Simulation summary

In the lab, YPb3 (Pm-3m) shows a band gap of 0 eV (L1_2, a metal, no gap). Within DFT-HSE06, YPb3 [Pm-3m] is found to have a calculated band gap of 0.00 eV.